DFT results

MgZnCl4, sheet by DFT-PBE → ionisation energy 8.0 eV
Li3ScGa2S6, 2D slab by DFT-HSE06 → ionisation energy 7.6 eV
SnPtS4, 2D slab by DFT-r2SCAN → ionisation energy 6.5 eV
Ge2PBr, 2D slab, -2% in-plane biaxial strain by DFT (LDA) → ionisation energy 5.5 eV
Sb2Te3, 2D slab by DFT-PBEsol → ionisation energy 4.9 eV
PbS, 2D slab by DFT-PBEsol → ionisation energy 4.4 eV
MoSe2, sheet, on the lattice of MoS2 by DFT-r2SCAN → ionisation energy 5.4 eV
SnPtSe4, 2D slab, lattice fixed to that of SnPtS4 by DFT-PBE → ionisation energy 5.3 eV